Simulation summary

r2SCAN meta-GGA gives tetragonal Al2Cu4Zr [I4/mmm] a theoretical band gap of 0.00 eV.

r2SCAN meta-GGA gives the (11-20) rhombohedral AlB6O18Sr6Y surface [R-3] a surface energy of 1.06 J/m2.

HSE06 hybrid DFT gives monoclinic Gd2MgO6Pt [P2_1/c] a theoretical band gap of 3.91 eV.

AMSET without the carriers' screening of phonons (r2SCAN's bands fitted to HSE06's, with spin-orbit coupling) gives tetragonal Ag2GeMgS4 [P-42m] a share of polar phonons in the pure crystal's scattering of electrons at 600 K of 94 %, a ratio of the best axis's peak power factor with electrons at 600 K by AMSET to the worst axis's at that doping of 1.0, a peak power factor with electrons at 600 K by AMSET along the best axis of 5.8 μW/(cm K²), a conductivity with 10¹⁹ electrons per cm³ at 600 K by AMSET of 61 S/cm and a mobility with 10¹⁹ electrons per cm³ at 600 K by AMSET of 38 cm²/(V s).

r2SCAN meta-GGA gives hexagonal B4Ti3Zn [P-6m2] a net magnetic moment of 0.00 μB/atom.

r2SCAN with the gap of HSE06, with independent particles predicts that monoclinic Al2Mg3N4 [C2/c] has a highest principal refractive index at 532 nm of 2.14.

r2SCAN meta-GGA predicts that the (110) monoclinic Ag2GeHgSSe3 surface [Cm] has a surface energy of 0.27 J/m2.

r2SCAN+rVV10 predicts that rhombohedral AgSb3 [R-3m] has a shear modulus of 25 GPa and a Young's modulus of 66 GPa.

an optimally tuned hybrid (PBE-based) predicts that cubic OSeZr [P2_13] has a tuned share of exact exchange at short range of 29.0 % and a spread of the Wannier function that it's tuned on of 2.33 Å².

r2SCAN meta-GGA gives the (013) orthorhombic AlTb2 surface [Pnma] a surface energy of 1.14 J/m2.

r2SCAN meta-GGA gives rhombohedral SbSc3Te2 [R-3m] a net magnetic moment of 0.00 μB/atom.

r2SCAN meta-GGA predicts that tetragonal As3Ho4S [I4/mmm] has a resistivity at 300 K of a square wire 8 nm wide in r2SCAN, with any correction for spin-orbit coupling of 37.5 μΩ cm, a Drude lifetime of the electrons at 300 K of 17.6 fs, a phonon-limited resistivity at 77 K by Ziman's formula in r2SCAN, with any correction for spin-orbit coupling of 2.84 μΩ cm, a plasma energy in r2SCAN of 3.92 eV, a rise of the phonon-limited resistivity with temperature at 300 K in r2SCAN, with any correction for spin-orbit coupling of 0.362 % per K and a ratio of the highest to the lowest resistivity by direction in r2SCAN, with any correction for spin-orbit coupling of 1.06.

r2SCAN meta-GGA predicts that tetragonal PdS [P4_2/mmc] has a bulk modulus of 111 GPa.

Boltzmann equation in r2SCAN+rVV10 gives tetragonal Ag2GeTe4Zn [I-4] a share of the lattice thermal conductivity that is tunnelling between modes at 300 K by the Boltzmann equation in r2SCAN of 7.17 %, a ratio of the best direction's lattice thermal conductivity to the worst's at 300 K by the Boltzmann equation in r2SCAN of 1.02, a lattice thermal conductivity in its worst direction at 300 K by the Boltzmann equation in r2SCAN of 1.24 W/(m K), a mean width of the phonons, as a share of their frequency, at 300 K by the Boltzmann equation in r2SCAN of 3.97 %, a mean lattice thermal conductivity at 300 K by the Boltzmann equation in r2SCAN of 1.26 W/(m K) and a mean lattice thermal conductivity in r2SCAN with dispersion forces at 300 K in grains of 20 nm of 0.557 W/(m K).

r2SCAN+U predicts that CuHgMn2O6 [C2/m] has a density of 5.46 g/cm³ and an energy above competing phases of 31 meV/atom.

r2SCAN+rVV10 predicts that Mg4CdSe5 [P3m1] has a lattice thermal conductivity along a at 300 K by the Boltzmann equation in r2SCAN of 10.02 W/(m K), a lattice thermal conductivity along b at 300 K by the Boltzmann equation in r2SCAN of 10.02 W/(m K), a lattice thermal conductivity along c at 300 K by the Boltzmann equation in r2SCAN of 3.68 W/(m K), a free path beyond which half of the heat is carried at 300 K by the Boltzmann equation in r2SCAN of 51.4 nm, a mean lattice thermal conductivity with one isotope of each element at 300 K by the Boltzmann equation in r2SCAN of 8.42 W/(m K) and a share of the heat-carrying phonons' scattering that is by four-phonon collisions at 300 K by the Boltzmann equation in r2SCAN of 17.6 %.

r2SCANh gives SrZr2O5 [Pnma] a theoretical least direct gap of 5.52 eV, a theoretical band gap with spin-orbit coupling of 5.49 eV, a density of 4.91 g/cm³ and an energy above competing phases of 97 meV/atom.

Meep, on r2SCAN gives tetragonal PW3 [I-42m] a wire-grid extinction ratio at 365 nm of 37.4 dB and a wire-grid transmittance at 365 nm of 65 %.

AMSET without the carriers' screening of phonons (r2SCAN's bands fitted to HSE06's, with spin-orbit coupling) predicts that cubic La2O4Sr [Fd-3m] has a share of polar phonons in the pure crystal's scattering of electrons at 900 K of 100 %, a ratio of the best axis's peak power factor with electrons at 900 K by AMSET to the worst axis's at that doping of 1.0, a peak power factor with electrons at 900 K by AMSET along the best axis of 4.3 μW/(cm K²), a conductivity with 10¹⁹ electrons per cm³ at 900 K by AMSET of 7 S/cm and a mobility with 10¹⁹ electrons per cm³ at 900 K by AMSET of 4 cm²/(V s).

Boltzmann equation in PET-OMat, on a structure that the potential relaxed and DFT didn't predicts that orthorhombic EuO4Y2 [Pnma] (temperature: 300, grain: 20) has a mean lattice thermal conductivity in grains of 20 nm at 300 K by the Boltzmann equation in a learned potential of 1.89 W/(m K).

DD-r2SCANH with spin-orbit coupling predicts that double perovskite Ba2InO6Ta has a theoretical band gap of 6.76 eV.

r2SCAN+rVV10 predicts that the (001) surface of NaBi3O4Cl2 [Amm2] has a surface energy of 0.48 J/m2.

r2SCAN meta-GGA predicts that the (112) tetragonal La4OZn2 surface [I4/mmm] has a work function of 3.17 eV.

Boltzmann equation in the hybrid HSE06 gives ferroelectric LiO3Ta [R3c] a share of the lattice thermal conductivity that is tunnelling between modes at 300 K by the Boltzmann equation in HSE06 of 7.24 %, a ratio of the best direction's lattice thermal conductivity to the worst's at 300 K by the Boltzmann equation in HSE06 of 1.37, a lattice thermal conductivity in HSE06 at 300 K in the worst direction of 5.31 W/(m K), a mean width of the phonons, as a share of their frequency, at 300 K by the Boltzmann equation in HSE06 of 3.09 % and a mean lattice thermal conductivity at 300 K by the Boltzmann equation in HSE06 of 5.97 W/(m K). Experiment gives it a thermal conductivity of 4.2 W/(m K) (single crystal).